First-principles data

cubic barium zirconate (#221), external pressure of 4 GPa by DFT-HSE06 => calculated bandgap energy 4.80 eV; vs measured: BaZrO3 (cubic perovskite, Pm-3m) at ambient pressure: band gap = 5.3 eV
As2S3, sheet, on the lattice of As2Se3 by DFT-PBE => average nearest-neighbor distance 2.364 Å, geometric thickness (center to center of the outermost atoms) 5.004 Å, mean distance between the S site and its first-shell neighbors 2.483 Å
PbSc2HfO6 (P4/mmm) by SevenNet-0 (machine-learned potential) => lowest ω_opt(Γ) (< 0 if imaginary) -255.4 cm⁻¹
trigonal AlB₂PAs₂ (#156) by GW (G0W0@PBE) => calculated lowest direct bandgap 2.447 eV